DFT results

PBEsol on HSE06 geometries run on AlN, Al-site Hf paired with Al-site Hf, charge +1, spin 1/2, about Cs symmetry, nucleus: Al with 4 N at 1.88 to 1.90 Å, 5.34 Å from the atom with the most spin (remark: the isotropic part lacks core polarization) finished: isotropic ²⁷Al HFCC = 14.3 MHz, ²⁷Al dipolar hyperfine coupling b (A∥ = a_iso + 2b) = 0.70 MHz
r²SCAN on HSE06 geometries run on α-Al2O3, Al-site Ga paired with Al-site La, charge +1, spin 1/2, about C1 symmetry, nucleus: Al with 6 O at 1.79 to 2.04 Å, 2.0 Å from the atom with the most spin (remark: the isotropic part lacks core polarization) finished: isotropic ²⁷Al HFCC = -11.2 MHz, ²⁷Al dipolar hyperfine coupling b (A∥ = a_iso + 2b) = 0.58 MHz